DFT results

## Mg₃CrO₆ (space group R3), lattice fixed to that of Mg₃MoO₆
HSE06 hybrid DFT results
theoretical smallest direct gap: 2.136 eV

## KRb₅Au₂Br₄ (space group C2/m)
DD-PBE0+SOC results
theoretical smallest direct gap: 5.017 eV